Calculated properties

Compound; System; Theory; Remark; Result
V_O near the a-ZrO₂/a-SiO₂ interface; 2-coordinated site (all Si) in amorphous SiO₂, 2.7 Å away from interface 2; TASK; "one site in one model; not converged with the cell's size; the same calculation in HSE06 missed its lab check"; defect effective U parameter centered on charge state +1 -1.24 eV
interstitial O in amorphous In-Ga-O with an In/Ga atomic ratio of 1/1; at a site where it rests at charge 0 as a peroxide ion, with O bonded to Ga at 1.89 Å, In at 2.21 Å, and O bonded to In at 2.15 Å, Ga at 2.27 Å, In at 2.37 Å; HISS; "a learned potential made the glass; not checked against measurements, and a related check on crystals missed; a single hole may be bound too weakly; one site in one model"; correlation energy U -0.18 eV
interstitial O in amorphous Ga-Zn-O with an Ga/Zn atomic ratio of 1/2; at a site where it rests at charge 0 as a peroxide ion, with O bonded to Ga at 1.97 Å, Zn at 2.29 Å, and O bonded to Zn at 2.05 Å, Ga at 2.11 Å, Zn at 2.21 Å; HSE06 (relaxed in HSE06); "a learned potential made the glass; not checked against measurements, and a related check on crystals missed; one site in one model"; correlation energy U -0.67 eV
V_O near the a-La₂O₃/a-HfO₂ interface; 4-coordinated site (all La) in amorphous La₂O₃, 5.7 Å away from interface 1; HSE06; "one site in one model; a lower electronic state wasn't relaxed; includes a wider rearrangement of the stack; not converged with the cell's size; this method missed its lab check"; defect effective U parameter centered on charge state -1 0.28 eV
V_Ga near the interface of an Al₂O₃ layer on the As-terminated In₀.₅Ga₀.₅As(001) surface; 8.4 Å from interface 2 on the In₀.₅Ga₀.₅As side, lower As-terminated In₀.₅Ga₀.₅As (001) abutting Al₂O₃, 4×As coordination; TASK; "one site in one model; the defect moves or rebonds away from this site; not converged with the cell's size; the same calculation in HSE06 missed its lab check"; defect effective U parameter centered on charge state 0 -0.27 eV
a Si vacancy near the interface of Al2O3 on Si(001); 3.0 Å into the Si from interface 2, the lower (001) face of Si against Al2O3, at a site bonded to 4 Si; r2SCAN; "one site in one model; a nearby site is lower; a lower state of another sort isn't counted; a broken-symmetry spin state; the same calculation in HSE06 missed its lab check"; defect effective U parameter centered on charge state 0 0.47 eV
single O₂ molecule in an interstitial position in amorphous 1:1 Ga-Zn oxide; adjacent to a void, where the 0 charge state is a spin-triplet O₂ molecule with one O coordinated to Zn at 2.33 Å and the other to no cation; DD-PBE0; "a learned potential made the glass; not checked against measurements, and a related check on crystals missed; one site in one model; includes a lasting rearrangement of the glass"; correlation energy U 0.60 eV
interstitial H close to the a-Al₂O₃/(-201)-oriented β-Ga₂O₃ interface; 0.2 Å into the β-Ga2O3 from interface 1, bonded to 1 O at charge +1, bonded to 3 Al at charge -1; HISS; "one site in one model; the same calculation in HSE06 missed its lab check"; defect effective U parameter centered on charge state 0 -3.40 eV
interstitial O in amorphous In-Ga-O with an In/Ga atomic ratio of 1/5; at the position where it settles into a peroxide moiety at charge 0, one O bridging Ga atoms at 1.97 and 2.01 Å, the other bridging Ga atoms at 1.92 and 2.02 Å; HSE06; "a learned potential made the glass; not checked against measurements, and a related check on crystals missed; a single hole may be bound too weakly; one site in one model; includes a lasting rearrangement of the glass; a lower form of another sort isn't counted"; correlation energy U -1.77 eV
O_i in a-InGaZnO₄ (quench rate 270 K/ps); site whose q = 0 relaxed structure is a peroxide, cation distances 1.94 Å (Zn) and 1.98 Å (Zn) for one O, 1.93 Å (Zn) and 2.15 Å (In) for the other; HSE06 (relaxed in HSE06); "a learned potential made the glass; not checked against measurements, and a related check on crystals missed; one site in one model; includes a lasting rearrangement of the glass"; correlation energy U -0.37 eV
interstitial C near the interface between nitrided SiO₂ and the polar faces of 4H-SiC; 0.6 Å into the amorphous SiO2 from interface 2, the C face, (000-1), of 4H-SiC against nitrided SiO2, bonded to 1 C + 1 O at charge +2, bonded to 1 C + 1 O + 1 Si at charge -2; r2SCAN; "one site in one model; includes a wider rearrangement of the stack; the defect moves or rebonds away from this site; the same calculation in HSE06 missed its lab check"; "defect effective U parameter centered on charge state 0 2.71 eV; defect effective U parameter centered on charge state -1 0.96 eV"
nitrogen on the oxygen site near the interface of a-HfO₂ on a-InGaZn₄O₇; layer: amorphous InGaZn₄O₇, distance from interface 2: 4.0 Å, bonded atoms: 1 Ga + 2 Zn; HISS; "one site in one model; includes a wider rearrangement of the stack; not converged with the cell's size; the same calculation in HSE06 missed its lab check"; defect effective U parameter centered on charge state +3 -1.42 eV
an O vacancy near the interface of amorphous HfO2 on monolayer WSe2; 3.2 Å into the amorphous HfO2 from interface 1, at a site bonded to 3 Hf; HSE06+D3(BJ); "one site in one model; a nearby site is lower; a lower state of another sort isn't counted; the defect moves or rebonds away from this site; a lower structure may be missing; this method missed its lab check"; defect effective U parameter centered on charge state +1 0.31 eV
oxygen interstitial close to the amorphous HfO₂/amorphous In₂O₃ interface; d = 2.4 Å from interface 1 (a-HfO₂ side), Hf_1O_2 neighbour shell at q = +2, Hf_2In_2 at q = -2; HISS; "one site in one model; the defect moves or rebonds away from this site; its depth differs with its charge; the same calculation in HSE06 missed its lab check"; defect effective U parameter centered on charge state +1 0.21 eV
H_i near the o-HfO₂(100)/a-SiO₂ interface; 3.5 Å into orthorhombic HfO₂ from interface 1, bonded to 1 O in charge state +1 and to 3 Hf in charge state -1; HISS; "one site in one model; the H stays a proton, with its electrons on the stack's own atoms; the same calculation in HSE06 missed its lab check"; defect effective U parameter centered on charge state 0 -3.27 eV
an O vacancy near the interface of orthorhombic HfO2(100) on amorphous Al2O3; 0.8 Å into the orthorhombic HfO2 from interface 1, at a site bonded to 1 Al + 2 Hf; r2SCAN; "one site in one model; the same calculation in HSE06 missed its lab check"; defect effective U parameter centered on charge state +1 0.22 eV
As vacancy in the interfacial region of pseudomorphic In₀.₅Ga₀.₅As on InP(001); at a depth of 3.7 Å in the In₀.₅Ga₀.₅As from interface 1, with 2 Ga + 2 In as nearest neighbors; HISS; "one site in one model; not converged with the cell's size; the same calculation in HSE06 missed its lab check"; "defect effective U parameter centered on charge state 0 -0.06 eV; defect effective U parameter centered on charge state -1 0.50 eV"
an O vacancy near the interface of HfSiO4 on Si(001); 1.2 Å into the amorphous HfSiO4 from interface 2, the lower (001) face of Si against HfSiO4, at a site bonded to 1 Hf + 1 Si; TASK; "one site in one model; not converged with the cell's size; a lower structure may be missing; the same calculation in HSE06 missed its lab check"; defect effective U parameter centered on charge state +1 -0.42 eV
oxygen vacancy near the GeO₂/Ge(110) interface; 2-coordinated site (all Ge) in amorphous GeO₂, 5.2 Å away from interface 1; HSE06; "one site in one model; this method missed its lab check"; defect effective U parameter centered on charge state +1 -1.35 eV